Formula	Space group	Case	Theory	Remark	Result
molybdenum monocarbide	P-6m2, hexagonal	F in an interstitial position, most stable site, F next to 3 Mo and 6 C	r2SCAN meta-GGA	-	q_Bader(F) -0.70 e; QTAIM atomic basin volume of F 6.3 Å3
clean anatase TiO2(101) surface	-	F atom (in C4F6; bonded to C, and to Ti of the surface; F-C 1.32 Å, F-surface Ti 2.55 Å) of reacted hexafluorobutadiene (rearranged), coverage 0.86 per nm²	r2SCAN on r2SCAN+rVV10 geometries	other products may be lower	atoms-in-molecules (AIM) charge on F in the ground state -0.68 e; Bader charge of F with the core hole (hole charge included) 0.04 e; increase in the adsorbate's Bader electron population with the core hole (an overestimate of the charge transfer) 0.08
bare GaAs(110) surface	-	F atom (in F3S, which has no bond to the surface; bonded to S; F-S 1.57 Å; one of 2 alike) of reacted SF6 (split into F3S (with no bond to the surface) and 3 × F (on Ga)), coverage 0.74 per nm²	r2SCAN on r2SCAN+rVV10 geometries	other products may be lower; less sure, as electrons probably drifted into a level that the hole pulls down	Bader charge of F with the core hole (hole charge included) 0.02 e; increase in the adsorbate's Bader electron population with the core hole (an overestimate of the charge transfer) 0.38
fluorinated monoclinic HfO2(001), with 7.6 bridging F per nm²	-	F atom (in C5HF6O2; bonded to C; F-C 1.33 Å; one of 3 alike) of reacted hexafluoroacetylacetone (enol) (split into C5HF6O2 (on Hf) and H (on O)), coverage 0.95 per nm²	r2SCAN on r2SCAN+rVV10 geometries	one of several forms of this termination; the surface is metastable, as it has a lower form; other products may be lower	atoms-in-molecules (AIM) charge on F in the ground state -0.65 e; Bader charge of F with the core hole (hole charge included) 0.08 e; increase in the adsorbate's Bader electron population with the core hole (an overestimate of the charge transfer) 0.09; range of initial-state F 1s core-level shifts among like atoms (max − min) 0.10 eV
bromellite (beryllium monoxide)	-	complex formed by a F-on-O substitution and a B-on-Be substitution, charge 0, atom: F with 3 Be at 1.66 to 1.72 Å, part of the defect	r2SCAN meta-GGA	-	QTAIM atomic charge of F in the ground state -0.93 e
ZrC	Fm-3m	F trapped at a vacancy of C, F next to 6 Zr	r2SCAN meta-GGA	-	q_Bader(F) -0.90 e; QTAIM atomic basin volume of F 11.1 Å3